DFT results

orthorhombic Ti₅FeCo₆ in Immm, #71 by r²SCAN → states at the Fermi level 0.49 per eV per atom
tetragonal TiPdBi in I4/mmm, #139 by r²SCAN → states at the Fermi level 0.61 per eV per atom
Sr2HgBiP in P21/m by r2SCAN+rVV10 → states at the Fermi level 0.002 per eV per atom
tetragonal Ta₅Tc₃ in P4/mmm, #123 by r²SCAN → states at the Fermi level 0.29 per eV per atom
rhombohedral Ti₂Ni₃In₂ in R3̄m, #166 by r²SCAN → states at the Fermi level 0.42 per eV per atom
tetragonal La₂ZnO₂ in I4/mmm, #139 by r²SCAN → states at the Fermi level 0.50 per eV per atom
monoclinic Ni₃Cu₂Zn₂ in C2/m, #12 by r²SCAN → states at the Fermi level 0.59 per eV per atom
hexagonal LaPtSb in P6₃mc, #186 by r2SCAN+rVV10 → states at the Fermi level 0.20 per eV per atom
rhombohedral Ir₃S₈ in R3̄, #148 by r²SCAN → states at the Fermi level 0.052 per eV per atom
Ba3Pt2Sb4 in C2/m by r2SCAN+rVV10 → states at the Fermi level 0.35 per eV per atom
monoclinic Ca₃Ag₂In₄ in C2/m, #12 by r²SCAN → states at the Fermi level 0.38 per eV per atom
tetragonal Nb₄CoNi in P4/mcc, #124 by r²SCAN → states at the Fermi level 1.03 per eV per atom
SrZr2Se4 in Cmcm by r2SCAN+rVV10 → states at the Fermi level 0.36 per eV per atom
cubic Y₄Co₇Sn₆ in Im3̄m, #229 by r²SCAN → states at the Fermi level 0.40 per eV per atom
monoclinic Y₃Ni₄Sn₂ in C2/m, #12 by r²SCAN → states at the Fermi level 0.54 per eV per atom
monoclinic Sr₂BiSnO₆ in P2₁/c, #14 by r²SCAN → states at the Fermi level 0.19 per eV per atom
SrRhIr in Imma by r²SCAN → states at the Fermi level 0.93 per eV per atom
TiAuAl in P63/mmc by r²SCAN → states at the Fermi level 0.57 per eV per atom
tetragonal CoNi₂AuN in P4/mmm, #123 by r²SCAN → states at the Fermi level 0.50 per eV per atom
rhombohedral FeGa in R3̄m, #166 by r²SCAN → states at the Fermi level 0.48 per eV per atom
tetragonal NbCuIn in I4mm, #107 by r²SCAN → states at the Fermi level 0.35 per eV per atom
Zr2Fe3Cu in P63/mmc by r²SCAN → states at the Fermi level 0.72 per eV per atom
cubic ScNbMo₄ in F4̄3m, #216 by r²SCAN → states at the Fermi level 0.45 per eV per atom
tetragonal Ag₂AuZn in P4/mmm, #123 by r²SCAN → states at the Fermi level 0.28 per eV per atom